First-principles data

According to LDA, NiTiSb (space group F-43m) (on the lattice of NiMnSb) has a density of states N(E) averaged over approximately E_F ± 0.2 eV of 1.180 states/eV per atom, an average band velocity magnitude at E_F of 2.373 10⁵ m/s and a maximum spin magnetic moment on a single atom of 0.000 Bohr magnetons.

According to AM05, V4Zn5 (space group I4/mmm, no. 139) (+1.6% isotropic strain within the (001) plane) has a density of states N(E) averaged over approximately E_F ± 0.2 eV of 0.646 states/eV per atom.

According to PBEsol, Rb2AgMnF6 (space group Fm-3m) (+0.8% uniaxial strain along [111]) has a density of states N(E) averaged over approximately E_F ± 0.2 eV of 0.215 states/eV per atom, a spin polarization around the Fermi energy of 100 %, a maximum spin magnetic moment on a single atom of 3.333 Bohr magnetons, a ΔE vs. the undeformed cell of 0.124 meV/atom and a stress along the uniaxial loading direction (positive for tension) of 0.320 GPa.

According to LDA, D019 V3Sn has a density of states N(E) averaged over approximately E_F ± 0.2 eV of 1.414 states/eV per atom.

At the PBE level, BiSb (space group Fm-3m, no. 225) (remark: doubtful) shows a density of states N(E) averaged over approximately E_F ± 0.2 eV of 0.168 states/eV per atom.

At the LDA level, Zn3Ge2 (space group P4/mbm, no. 127) (pressure: 8 GPa) shows a density of states N(E) averaged over approximately E_F ± 0.2 eV of 0.344 states/eV per atom.

According to PBE, Ni4InBi (space group P-6m2, no. 187) (pressure: 8 GPa) has a density of states N(E) averaged over approximately E_F ± 0.2 eV of 0.681 states/eV per atom.

At the rev-vdW-DF2 level, Pb4C3Ge (space group Amm2) (-3% biaxial strain in the (010) plane, other dimensions held) shows a density of states N(E) averaged over approximately E_F ± 0.2 eV of 0.176 states/eV per atom, a ΔE vs. the undeformed cell of 19.33 meV/atom and a mean in-plane stress (negative in compression) of -4.816 GPa.